First-principles data

RPBE//rev-vdW-DF2 run on the reaction SiClF3* → SiClF2* + F* on Ni-terminated δ-Ni2Si(100) (axes b < a < c) (remark: DFT didn't follow the whole path; the reactant is unbound in this method, so this means little) finished: activation barrier from the adsorbed reactant = 1.05 eV
optB88-vdW//rev-vdW-DF2 run on splitting of surface-bound Mo(NH)(OH) into surface-bound Mo(OH)N and one hydrogen adatom on the (001) face of beta-Mo2N terminated by molybdenum and nitrogen (remark: the same calculation in rev-vdW-DF2 missed its lab check) finished: activation barrier from the adsorbed reactant = 1.28 eV
rev-vdW-DF2 run on elementary step CH3CH2I* + * → CH2CH2I* + H* on Mo(110) (remark: this method missed its lab check; the path may rise further; only an estimate, as no saddle converged; further bonds break past the saddle; the top lies below the separated reactants or products) finished: activation barrier from the adsorbed reactant = 0.05 eV, energy of the transition state relative to the gas-phase reactant = -1.35 eV
optB88-vdW//rev-vdW-DF2 run on PO dissociation step (PO* → O* + P*) on PtSi(011) with Si termination in the b < a < c setting (remark: the same calculation in rev-vdW-DF2 missed its lab check) finished: activation barrier from the adsorbed reactant = 0.99 eV
RPBE//rev-vdW-DF2 run on BOC(CH3)(CHC(CH3)(O))* → acac* + B* on the Ir(211) surface, acac: acetylacetonate finished: activation barrier from the adsorbed reactant = 1.03 eV
optB88-vdW//rev-vdW-DF2 run on elementary step Rh(CH2CHCH2)* + * → Rh(CH2CHCH)* + H* on Rh(211) (remark: the same calculation in rev-vdW-DF2 missed its lab check) finished: activation barrier from the adsorbed reactant = 0.46 eV
rev-vdW-DF2 run on SiOH* → OH* + Si* on the (110) face of Mo5Si3 terminated by Si (remark: this method missed its lab check) finished: activation barrier from the adsorbed reactant = 1.06 eV
optB88-vdW//rev-vdW-DF2 run on the reaction AlH(dmap)* → AlH* + dmap* on Al/Ni-terminated NiAl(110), dmap: 1-dimethylamino-2-propoxide (remark: the same calculation in rev-vdW-DF2 missed its lab check) finished: activation barrier from the adsorbed reactant = 1.65 eV
RPBE//rev-vdW-DF2 run on reaction Ru(CH3)Cp(CO)2* → RuCp(CO)2* + CH3* on Ru(0001) (remark: it probably has a faster way to split) finished: activation barrier from the adsorbed reactant = 0.43 eV, energy of the transition state relative to the gas-phase reactant = 0.02 eV
optB88-vdW//rev-vdW-DF2 run on splitting of SiCl3CH3* into CH3* and SiCl3* on the tetragonal WSi2(112) surface with silicon as the outermost layer (remark: the same calculation in rev-vdW-DF2 missed its lab check; only an estimate, as no saddle converged) finished: activation barrier from the adsorbed reactant = 1.98 eV, energy of the transition state relative to the gas-phase reactant = 1.43 eV
RPBE//rev-vdW-DF2 run on dissociation of adsorbed PH2 into adsorbed PH and H on the Co/Si-terminated CoSi(100) surface finished: activation barrier from the adsorbed reactant = 0.32 eV
RPBE//rev-vdW-DF2 run on the reaction AlH2F* → AlH2* + F* on Al-terminated Al3Ti(110) finished: activation barrier from the adsorbed reactant = 0.53 eV, energy of the transition state relative to the gas-phase reactant = -0.86 eV
r²SCAN+rVV10//rev-vdW-DF2 run on reaction CN* → C* + N* on Si-terminated hexagonal MoSi2(10-11) (remark: the same calculation in rev-vdW-DF2 missed its lab check; the surface itself rearranges; a much lower path may exist) finished: activation barrier from the adsorbed reactant = 2.07 eV
optB88-vdW//rev-vdW-DF2 run on CH2CCH(a) → CH2C(a) + CH(a), RhAl(110), Al/Rh termination (remark: the same calculation in rev-vdW-DF2 missed its lab check) finished: activation barrier from the adsorbed reactant = 1.75 eV
optB88-vdW//rev-vdW-DF2 run on reaction Al(acac)Cl* → AlCl* + acac* on Al-terminated θ-CuAl2(001), acac: acetylacetonate (remark: the same calculation in rev-vdW-DF2 missed its lab check; the surface itself rearranges; DFT didn't follow the whole path) finished: activation barrier from the adsorbed reactant = 0.79 eV
RPBE//rev-vdW-DF2 run on AlCl2F* -> AlCl2* + F* on γ-TiAl(110) with Al termination finished: activation barrier from the adsorbed reactant = 0.55 eV, energy of the transition state relative to the gas-phase reactant = -0.85 eV
RPBE//rev-vdW-DF2 run on the reaction CH3C(O)O* → CH2C(O)O* + H* on Ni(111) finished: activation barrier from the adsorbed reactant = 1.66 eV
optB88-vdW//rev-vdW-DF2 run on the reaction SiClOC(CH3)(CHC(CH3)(O))* → SiOC(CH3)(CHC(CH3)(O))* + Cl* on Si-terminated NiSi2(111) (remark: the same calculation in rev-vdW-DF2 missed its lab check) finished: activation barrier from the adsorbed reactant = 0.67 eV
optB88-vdW//rev-vdW-DF2 run on reaction Al(C2H5)(EtCp)* → Al(C2H5)* + (EtCp)* on Al-terminated RuAl(100) (remark: the same calculation in rev-vdW-DF2 missed its lab check) finished: activation barrier from the adsorbed reactant = 0.62 eV